Computed values

Within r2SCAN+rVV10, polar orthorhombic Hf0.5Zr0.5O2 doped with 6.25% Y (cation-site basis) with both compensating (1.56%) and uncompensated (1.56%) vacancies on the O sites (zero external stress, random alloy modelled by one Hf15Zr15Y2O62 SQS) (remark: not checked against measurements) is found to have a VRH bulk modulus of 209 GPa and a polycrystalline shear modulus in the Hill approximation of 103 GPa.